At the DFT (r2SCAN) level, perovskite LaTiO₃ (Pnma) (remark: only rough, in a semimetal) shows a ratio of the second-largest to the largest principal plasma energy of 0.93.
At the r²SCAN+U level, tetragonal Li₂MnF₄ (P4₁22) shows an E_f of -3.05 eV/atom.